Calculated properties

crystal	space group	theory	remark	highest Γ-point phonon frequency [cm⁻¹]
LiInSe2	R-3m	DFT (PBEsol)	without LO-TO splitting	270